Computed values

Task: estimate the r2SCAN+rVV10 result for Na2CaSc2S5 (R3m) (remark: the crystal is unstable).
Answer: energy change ΔE on losing sulfur as a solid 3.48 eV per S atom

Task: estimate the r2SCAN result for CdPd2Sr (#166).
Answer: cell volume per atom 21.1 Å3/atom

Q: What does r2SCAN give for CaNa4P2 (#166)?
A: The net magnetization is 0.00 μB per atom.

Q: What does r2SCAN+U give for TiCsF4 (#53)?
A: The mass per unit volume is 4.03 g/cm3 and the energy above the convex hull of competing phases is 10 meV/atom.